Computed values

Crystal & Case & Functional & Remark & Result \\
\hline
hydrogenated amorphous silicon-carbon alloy (a-SiC:H) with 42 at.% H (model composition Si40C44H60) & reaction Si-Si + CH3OH → Si-OCH3 + H-Si of one molecule with one Si-Si bond, at the saddle point for a chosen 2.47 Å Si–Si bond whose attacked Si is bonded to 3 C and 1 Si and whose leaving Si is bonded to 3 C and 1 Si at 94°, 119° and 126° to it & r²SCAN+rVV10 & the glass is a bond-switching model & imaginary normal-mode frequency with the remainder of the glass matrix immobilized 940 cm^-1; Si–Si distance between the attacked center and the leaving atom 2.94 Å; d(Si–O) between the attacked atom and the O from the molecule 2.10 Å; O(molecule)–H(transferred) distance 1.19 Å; interatomic distance between the departing Si and the migrating H 1.74 Å \\
a-Zr2Al2O7 & reaction Al-O + H2 → Al-H + H-O of one molecule with one Al-O bond, at the TS of a bond of 1.83 Å taken as typical, attacked Al having 5 O neighbours, leaving O having 2 Al and 1 Zr neighbours at 105° and 152° from the bond & r²SCAN+rVV10 & a learned potential made the glass; other bonds change too & imaginary normal-mode frequency with the remainder of the glass matrix immobilized 591 cm^-1; Al–O distance (attacked atom to leaving atom) 2.86 Å; separation between the Al under attack and the incoming molecule's attacking H 1.76 Å; distance between the molecule's attacking and transferred hydrogen atoms 1.04 Å; interatomic distance between the departing O and the migrating H 1.19 Å \\
amorphous GeS2 & reaction S-S + CH3OH → S-OCH3 + H-S of one molecule with one S-S bond, at one 2.05 Å bond picked as typical, with the attacked S bonded to 1 S and 1 Ge, and the leaving S to 1 S and 1 Ge at an angle of 93° to the bond, at the transition state & r²SCAN+rVV10 & a learned potential made the glass; the highest of 2 saddles & imaginary normal-mode frequency with the remainder of the glass matrix immobilized 187 cm^-1; S–S distance between the attacked center and the leaving atom 2.64 Å; d(S–O) between the attacked atom and the O from the molecule 1.68 Å; O(molecule)–H(transferred) distance 2.45 Å; interatomic distance between the departing S and the migrating H 1.35 Å \\
a-La2Si2O7 & reaction Si-O + NH3 → Si-NH2 + H-O of one molecule with one Si-O bond, at one 1.62 Å bond picked for a low transition state, with the attacked Si bonded to 4 O, and the leaving O to 1 Si and 2 La at angles of 85° and 125° to the bond, at the transition state & r²SCAN+rVV10 & a learned potential made the glass; other bonds change too; the highest of 3 saddles; a higher saddle may lie on the way & imaginary normal-mode frequency with the remainder of the glass matrix immobilized 116 cm^-1; Si–O distance (attacked atom to leaving atom) 1.71 Å; d(Si–N) between the attacked atom and the N from the molecule 2.38 Å; N(molecule)–H(transferred) distance 2.17 Å; interatomic distance between the departing O and the migrating H 0.98 Å \\